First-principles data

Si(111) with all top-layer Si atoms singly H-terminated, reaction Si-H* + GaMe3 → Si-GaMe2* + CH4 (ligand exchange on a hydrogen-ended surface), 1.15 nm² surface cell / r2SCAN+rVV10 (remark: not checked against measurements) / binding energy of the reactant to the surface (negative if bound): -0.39 eV / overall reaction energy ΔE (isolated reactants → isolated products): -0.93 eV / reaction energy from isolated reactants to adsorbed products (before desorption): -1.08 eV / volatile by-product desorption energy: 0.15 eV
gas-phase reaction HfCp(NMe2)3 + H2O → HfCp(NMe2)2(OH) + HNMe2 / ωB97M(2)//PBE0-D3(BJ) (remark: not checked against measurements) / heat of reaction at 298 K (ΔH, negative if exothermic): -55.0 kJ/mol
amorphous MoO3, OH coverage 4.1 nm⁻² (native MoOx model), reaction [C4H9S]* + HfCl4 → Cl* + [C4H9S]HfCl3 at a full inhibitor layer of butanethiol (bound by BuSH + OH* → C4H9S* + H2O; 4.1 per nm²), less one molecule per cell,, 1.46 nm² surface unit cell / HSE06-D3(BJ)//r2SCAN+rVV10 (remark: not checked against measurements; one patch of a glass that a learned potential made) / overall reaction energy, separated reactants to separated products: 0.85 eV
Mn substituting for Al at the 180° domain wall on (10-10) in wurtzite AlN, zigzag inversion domain wall IDB*, defect charge -1, one defect in every 93 Å² of wall plane, wall held planar throughout its motion / PBEsol on r2SCAN+rVV10 geometries (remark: not checked against measurements) / E_b of the pristine domain wall (same wall area): 2.868 eV
gas-phase dissociative ionization e⁻ + MoMeCl4 → MoCl4 + CH3⁺ + 2 e⁻ / ωB97M-V//ωB97X-D3(BJ) (remark: not checked against measurements) / thermodynamic threshold energy at 0 K: 10.65 eV
MoI4 adsorbed on the Mo(321) surface / r2SCAN+rVV10//rev-vdW-DF2 (remark: the same calculation in rev-vdW-DF2 missed its lab check; some starts fell apart, so it may be short-lived) / adsorption energy E_ads (negative = bound): -7.20 eV / formation energy with Mo(s), HI(g) and H2(g) as reference states: -8.56 eV
amorphous Al2O3 with 7.2 OH per nm², reaction O-H* + RuCpEt(CO)2 → O-RuEt(CO)2* + CpH (RuCpEt(CO)2 = dicarbonyl(cyclopentadienyl)(ethyl)ruthenium), 1.11 nm² cell, gas at 10 Pa / transition-state theory on ωB97M-V//r2SCAN+rVV10 (remark: r2SCAN+rVV10 missed its lab check on sticking probabilities; a higher saddle may lie on the way; one patch of a glass that a learned potential made; the slab has a lower form) / log10 of the rate constant of the reverse reaction in s⁻¹ at 250 °C: 5.9 / log10 of the reaction probability per impingement at T = 250 °C: -11.9
β-phase ZrF4(100), reaction ZrH* + F* + H2(g) → ZrH2* + HF(g) at a top Zr atom (originally bonded to 6 F), surface unit cell of 1.54 nm² / rev-vdW-DF2//r2SCAN+rVV10 (remark: not checked against measurements) / reaction energy of the ligand's uptake: 2.10 eV